Simulation summary

Compound & Theory & d(C_ads–Ru_surf), shortest [Å] & Maximum C-C bond length within the adsorbate [Å] \\
\hline
adsorbed CCCHCHC(C)CC on Ru(10-15) & rev-vdW-DF2 & 2.00 & 1.46 \\